Computed values

* rhombohedral Mg2Cd2S3Se (R3m, no. 160): PET-OMat-S (machine-learned potential) volume 25.5 A^3/atom